We ran LC-ωPBE-D3(BJ)/SMD//B3LYP-D4 with no outer waters and a literature proton hydration energy on the aqueous equilibrium [BiCl2(H2O)6]⁺ ⇌ [BiCl2(OH)(H2O)2] + 3 H2O + H⁺ (remark: the same calculation in ωB97M-V/SMD missed its lab check; the method's mean absolute error on like measurements is 4.1 log units) and found that its acid ionization constant (pK_a) at 25 °C is -2.5.

We ran transition-state theory on r2SCAN-D4//PBE0-D3(BJ) on the gas-phase reaction Zr(OtBu)4 + H2O → Zr(OH)(OtBu)3 + tBuOH (remark: not checked against measurements; the saddle lies below the separated products; the reactants first form a complex; the barrier from the reactants' complex may be much higher) and found that its log10 k_eff (s⁻¹) per molecule at 100 Pa co-reactant pressure and 200 °C is 1.8, its log10 k_eff (s⁻¹) per molecule at 100 Pa co-reactant pressure and 300 °C is 1.5 and its log10 k_eff (s⁻¹) per molecule at 100 Pa co-reactant pressure and 400 °C is 1.3.

We ran r²SCAN on beta-MoGe2 (I4/mmm) (r2SCAN structure) and found that its ballistic conductance per unit area across the (001) plane is 0.136 ×10¹⁵ S/m², its ballistic conductance per unit area across the (100) plane is 0.113 ×10¹⁵ S/m², its ballistic conductance per unit area across the (110) plane is 0.114 ×10¹⁵ S/m², its ballistic conductance per unit area across the (101) plane is 0.130 ×10¹⁵ S/m² and its ballistic conductance per unit area across the (111) plane is 0.124 ×10¹⁵ S/m².

When the reaction CHNH2* → CHNH* + H* on Si-terminated ZrSi2(021) (axes c < a < b) is calculated with optB88-vdW//rev-vdW-DF2 (remark: not checked against measurements), the energy change of the surface reaction, each species adsorbed on its own is -0.32 eV.

We ran PBEsol on polar orthorhombic (Pca21) HfO2 with Ti on 6.25% of the cation sites ((001) film at -2% biaxial strain, one quasi-random Hf30Ti2O64 cell, single domain, axis 1 the long one and 3 along the polarization as counted from fluorite) (remark: not checked against measurements) and found that its elastic stiffness coefficient c44 (Voigt notation) is 92 GPa, its elastic stiffness coefficient c55 (Voigt notation) is 101 GPa and its elastic stiffness coefficient c66 (Voigt notation) is 150 GPa.

We ran HSE06 ΔSCF on a Si atom (bonded to 2 O at 1.65 to 1.68 Å and 2 N at 1.71 to 1.76 Å; at the interface) in a stack of amorphous Si3N4 with an amorphous Al2O3 overlayer (remark: atoms' shifts narrowly missed their lab check; one small model of the interface; the frozen core made Si's shifts 12% too large in test molecules) and found that its ΔE_B(Si 2p) referenced to the average line position inside the a-Si3N4 layer is 1.31 eV.

When an O atom (bonded to 2 In and 1 Ga; 3.39 Å from the defect) at interstitial H (charge -1; as H on metal; nearest metals Ga at 1.6 Å, Ga at 2.5 Å, In at 2.7 Å, Ga at 2.9 Å and Ga at 3.4 Å) in amorphous In-Ga-Zn oxide (In:Ga:Zn = 1:4:1) is calculated with r²SCAN (remark: not checked against measurements; a learned potential made the glass; usually not the lowest form at this charge; without the cell's charged background, about 0.2 eV higher per unit of positive charge; with the core hole its sign may differ), the initial-state O 1s binding energy relative to the average for oxygen in the defect-free film is -0.54 eV and the initial-state contribution to the O 1s binding energy shift, referenced to the same atom with no defect present is -0.01 eV.

When the surface reaction Al(CH3CH(CH2)CH3)_ads → Al_ads + CH3CH(CH2)CH3_ads on Al/Ir-terminated IrAl(110) is calculated with RPBE//rev-vdW-DF2 (remark: a much lower path may exist), the intrinsic activation energy of the surface step, from the adsorbed reactant is 2.05 eV.

When Al-terminated Al3Ta(110) with subsurface interstitial N (1.4 N atoms/nm², most stable site 2.15 to 4.3 Å deep) is calculated with rev-vdW-DF2 (remark: this method missed its lab check on pure metals), the solution energy of nitrogen with respect to gaseous NH3 less 3/2 H2 (exothermic negative) is 1.10 eV and the energy with respect to surface-adsorbed N is 1.13 eV.

When C_i in rhombohedral YOF (R-3m) is calculated with r2SCAN with HSE06 band edges (remark: a further charge may be stable; a lower state may be missing), the maximum stable charge state, q_max is 4 e and the lower limit of the stable charge states is 0.00 e.

We ran ωB97M-V//ωB97X-D3(BJ) on the gas-phase dissociation FeCp(SiH3)(CO)⁺ (rearranged) → FeCp(CO)⁺ + SiH3 (remark: not checked against measurements; a ground state's spin is unsure) and found that its 0 K dissociation energy is 2.13 eV.

We ran transition-state theory on optB88-vdW//r2SCAN+rVV10 on H2O adsorbed on a full inhibitor layer of methoxytrimethylsilane (bound by SiMe3(OMe) + H* → SiC3H9* + CH4O; 2.5 per nm²) on amorphous HfO2 film surface with an areal OH density of 6.7/nm² (1.19 nm² cell) (remark: r2SCAN+rVV10 missed its lab check on layers' densities and losses; one patch of a glass that a learned potential made) and found that its activation energy for molecular desorption from the Arrhenius equation at 250 °C is 0.84 eV, its log10[k_des,mol (s⁻¹)] at 150 °C is 6.5, its log10[k_des,mol (s⁻¹)] at 250 °C is 8.4, its log10[k_des,mol (s⁻¹)] at 350 °C is 9.7 and its log10[k_des,mol (s⁻¹)] at 450 °C is 10.6.

When the SbHI⁺ + H + 2e⁻ channel in electron ionization of gaseous SbH2I is calculated with PBE0-D3(BJ)//ωB97X-D3(BJ) (remark: not checked against measurements), the E_th (thermochemical, 0 K) is 10.70 eV.

When the reaction MoO2I2* → MoOI2* + O* on Si-terminated hexagonal MoSi2(10-11) is calculated with harmonic transition-state theory on r2SCAN+rVV10//rev-vdW-DF2 (remark: the same calculation in rev-vdW-DF2 missed its lab check on barriers; it probably has a faster way to split), the log10(k_f/s⁻¹) at 200 °C is 4.9, the log10(k_f/s⁻¹) at 300 °C is 6.4, the log10(k_f/s⁻¹) at 400 °C is 7.4, the base-10 logarithm of the per-site reverse rate constant in s⁻¹ at 300 °C and unit coverages is 1.8 and the log10 of the reactive sticking coefficient at 300 °C is 0.0.

When Si3Ge (space group P-4m2) in which As replaces 1.56% of the Ge atoms (1.9×10²⁰ cm⁻³) (ordered alloy, periodic array of neutral dopants, at the undoped r2SCAN lattice, no spin-orbit coupling) is calculated with LAK on r2SCAN geometries (remark: not checked against measurements), the energy of the conduction valley at 0.33 of the way from Γ to Z relative to the band edge (undoped host) is 0.156 eV and the change on doping in the energy of the conduction valley at 0.33 of the way from Γ to Z relative to the band edge is 0.019 eV.

We ran rev-vdW-DF2 on the reaction Co(CH2CHCH2)(CO)* → Co(CO)* + CH2CHCH2* on Co/Si-terminated CoSi(100) (remark: this method puts whole depositions too far uphill) and found that its energy change of the surface reaction, each species adsorbed on its own is 0.38 eV.

We ran LDA on r2SCAN+rVV10 geometries on a shorted capacitor of polar (Pca21) Hf0.5Zr0.5O2 (111) between Ru(0001) electrodes (6 cation planes thick, ordered alloy, hcp Ru strained to fit the film, abrupt single-domain model, polarization counted from cubic fluorite, with 1/2 F added for each outermost cation at its top interface) (remark: not checked against measurements) and found that its Φ_Bn(P↑) − Φ_Bn(P↓), averaged over both interfaces is 0.08 eV and its areal energy difference ΔE/A (polarised up minus polarised down) is -0.44 J m⁻².

When an In atom (with a share of the trapped electrons; neighbours O at 2.11, 2.11, 2.14 and 2.33 Å; nearest metal In at 3.01 Å; 2.08 Å from the defect) at an O vacancy (charge 0; the missing O was bonded to 4 In; nearest metals In at 1.9 Å, In at 2.1 Å, In at 2.3 Å, In at 2.3 Å and In at 3.4 Å) in a-InGaZnO (In:Ga:Zn = 10:1:1) is calculated with HSE06 ΔSCF on r2SCAN geometries (remark: not checked against measurements; a learned potential made the glass), the In 3d BE shift vs. mean In BE of the defect-free film is -0.20 eV.

When the gas-phase dissociation La(iPr-fmd)⁻ → La⁻ + iPr-fmd (iPr-fmd: N,N'-diisopropylformamidinato) is calculated with ωB97M-V//ωB97X-D3(BJ) (remark: not checked against measurements; an atom's spin-orbit lowering may be too small), the 0 K dissociation energy is 4.48 eV.

We ran r2SCAN+rVV10 on r2SCAN geometries on a single interstitial Li atom in a-MgAl2O4 (charge +1, mean over cells) (remark: not checked against measurements; a learned potential made the glass) and found that its overall barrier to travel 10 Å from the most stable position is 1.63 eV.

We ran HSE06-D3(BJ)//r2SCAN+rVV10 on the reaction [C4H9S]* + Ru(EtCp)2 → EtCp* + [C4H9S]Ru(EtCp) (Ru(EtCp)2 = bis(ethylcyclopentadienyl)ruthenium) at a full inhibitor layer of butanethiol (bound by BuSH + OH* → C4H9S* + H2O; 5.2 per nm²), less one molecule per cell, on amorphous InGaZnO4 film surface with an areal OH density of 6.9/nm² (1.16 nm² cell) (remark: not checked against measurements; a lower path may exist; from a constrained structure, not a true saddle; one patch of a glass that a learned potential made; the slab has a lower form) and found that its apparent activation energy relative to the separated reactants is 4.37 eV and its ΔE‡ (from the adsorbed state) is 5.11 eV.

When Zn at the Rh/TiN coincidence phase boundary with (111) planes facing each other and Ti-terminated TiN (most stable site, one solute atom per 1.00 nm², matched at 16:13 surface cells, rotated by 13.9°, TiN strained by -0.4% and -0.4%) is calculated with r²SCAN (remark: an idealized interface, with no sites tried inside the TiN), the distance between the zinc solute and its closest rhodium neighbor is 2.66 Å, the atoms-in-molecules (AIM) charge of the Zn solute atom is 0.49 e, the Hirshfeld spin moment of the Zn solute is 0.00 μ_B and the Voronoi volume V_V of solute Zn is 14.0 Å3.

When a Ga atom (with a share of the trapped electrons; neighbours O at 1.94 and 1.94 Å; H at 1.76 Å; nearest metal In at 2.77 Å; 1.76 Å from the defect) at an O vacancy holding one H (charge -1; as H on metal; the missing O was bonded to 3 In and 1 Ga; nearest metals In at 2.1 Å, Ga at 2.2 Å, In at 2.5 Å, In at 2.7 Å and In at 3.7 Å) in indium gallium oxide (amorphous, 3 In per 1 Ga) is calculated with r2SCAN ΔSCF (remark: not checked against measurements; a learned potential made the glass; it may ionize in a larger cell; metals trap two of the electrons, and in HSE06 such forms are almost never as stable as charge +1; without the cell's charged background, about 0.2 eV higher per unit of positive charge), the Ga 2p BE shift vs. mean Ga BE of the defect-free film is -0.59 eV.

We ran a collision-limit estimate on PBE0-D3(BJ) on the gas-phase reaction YCp2(SMe) → YCp2 + SMe (remark: not checked against measurements) and found that its log10 of the upper limit to the high-pressure-limit rate constant (s⁻¹) at 200 °C is -22.7, its log10 of the upper limit to the high-pressure-limit rate constant (s⁻¹) at 300 °C is -15.4 and its log10 of the upper limit to the high-pressure-limit rate constant (s⁻¹) at 400 °C is -10.3.

When the Σ3 asymmetric tilt grain boundary in face-centred cubic aluminum that joins an (11 11 -1) plane to an (115) plane about the [1-10] tilt axis is calculated with r2SCAN + Landauer transport (remark: this method missed its lab check), the specific resistance (resistance × area) is 0.245 fΩ m², the mean electron reflection probability for incidence from the (11 11 -1) grain is 23.6 %, the mean electron reflection probability for incidence from the (115) grain is 27.7 % and the Landauer conductance per unit area is 1.049 ×10¹⁵ S/m².

We ran RPBE//rev-vdW-DF2 on the reaction cyclo[CH2CH2CH2CH2CH2CH]* → cyclo[CH2CH2CH2CH2CHCH]* + H* on Si-terminated TiSi(210) (axes b < c < a) and found that its intrinsic activation energy of the surface step, from the adsorbed reactant is 0.78 eV.

We ran LAK on r2SCAN geometries on a Ga atom (neighbours O at 1.88, 1.92, 2.00, 2.01 and 2.03 Å; nearest metal Ga at 2.85 Å; 4.36 Å from the defect) at an O vacancy holding two H (charge +1; as H2; the missing O was bonded to 3 Ga; nearest metals Ga at 1.7 Å, Ga at 2.6 Å, Ga at 2.8 Å, Ga at 2.9 Å and Ga at 3.4 Å) in gallium zinc oxide (amorphous, 5 Ga per 1 Zn) (remark: a learned potential made the glass; this form is never the stable one in HSE06) and found that its s-projected atomic spin population (PAW sphere) is 0.004 electrons, its p-electron spin moment of the atom within its PAW sphere is 0.003 electrons and its on-site d spin population (PAW sphere) is 0.001 electrons.

When the reaction SiMe3(NEt2) → C7H18NSi* + H* (by C-H scission; SiMe3(NEt2) = (diethylamino)trimethylsilane) on clean copper (111) surface (0.88 nm² cell) is calculated with r2SCAN+rVV10, the net Bader charge of the reacting C atom at the TS is 0.57 e and the net Bader charge of the reacting H atom at the TS is -0.26 e.

When MoOCl4 adsorbed on a full inhibitor layer of butylphosphonic acid (bound by BuPO3H2 → PC4H10O3* + ½ H2; 5.6 per nm²) on clean (100) surface of TiN (1.78 nm² cell) is calculated with r2SCAN+rVV10 (remark: not checked against measurements; the adsorbed precursor is ionized, so this holds only at about one per cell), the molecular adsorption energy (negative if bound) is -1.49 eV.

We ran PBEsol (partly with r2SCAN force constants) + T-matrix and Boltzmann transport on Cd_Al in wurtzite AlN (charge -1, no free-carrier scattering, 1e20 defects/cm³, averaged over directions) (remark: the same calculation in r2SCAN missed its lab check on dopants that give free carriers; from a small supercell, whose images affect the defect strongly) and found that its lattice thermal conductivity κ_L at 300 K in the mass-only approximation for defect scattering is 133 W/(m·K).

When off-center Cl on Zr's site in Zr4Al3 (P6/mmm) (the 2d Zr site) is calculated with RPBE + defect scattering theory (remark: not checked against measurements), the Δρ_0,avg/c in the dilute limit is 51.2 μΩ cm per at.%.

When a shorted capacitor of wurtzite GaN (0001) between Nb-ended NbN(111) electrodes (8 cation planes thick, rock-salt NbN strained to fit the film, single domain) is calculated with PBEsol on r2SCAN+rVV10 geometries (remark: the same calculation in r2SCAN+rVV10 missed its lab check; an interface reacted; a band edge is near the Fermi level in r2SCAN+rVV10, so carriers may spill into the film; includes any change in the interface's bonding), the change in electron Schottky barrier height on polarization reversal (P away from minus toward the electrode) is 0.54 eV.